Simulation summary

## H2 adsorbed on Si-terminated C49-TiSi2(021) (axes a < c < b)
rev-vdW-DF2 results
d(H–H) in the adsorbate: 0.75 Å

## H$_{2}$ adsorbed on the (111) face of iridium with an existing adlayer of 3.1 acac/nm², 1.61 nm² cell, acac: acetylacetonate
rev-vdW-DF2 results
remark: an adsorbed state may be short-lived; only a state on top of the layer, and a chemisorbed one may have been missed; it may split as it lands; the layer has a lower arrangement that the search missed; the search may have missed a lower arrangement of the layer
d(H–H) in the adsorbate: 0.75 Å

## H$_{2}$ on the Al/Ni-terminated (110) surface of NiAl at an initial CH$_{3}$ coverage of 8.5 nm⁻², 0.94 nm² surface supercell
rev-vdW-DF2 results
d(H–H) in the adsorbate: 0.75 Å